amorphous gallium-zinc oxide (1:1 Ga:Zn), Zn atom (bonded to 4 O; 2.44 Å from the defect) at interstitial H (charge +1; as a hydroxyl; nearest metals Zn at 2.3 Å, Zn at 2.4 Å, Zn at 2.5 Å, Zn at 2.8 Å and Zn at 3.2 Å) by LAK on r2SCAN geometries (remark: such values missed their lab check; a learned potential made the glass) → ⁶⁷Zn quadrupolar coupling constant C_Q 27.8 MHz
amorphous In-Zn oxide (In:Zn = 1:3), Zn atom (with a share of the trapped electrons; neighbours O at 2.00, 2.01 and 2.28 Å; nearest metal Zn at 2.59 Å; 1.69 Å from the defect) at an O vacancy (charge 0; the missing O was bonded to 1 In and 3 Zn; nearest metals Zn at 1.7 Å, Zn at 1.9 Å, In at 2.2 Å, Zn at 2.4 Å and Zn at 3.1 Å) by LAK on r2SCAN geometries (remark: such values missed their lab check; a learned potential made the glass; it may ionize in a larger cell) → ⁶⁷Zn quadrupolar coupling constant C_Q 21.1 MHz, η_Q 0.49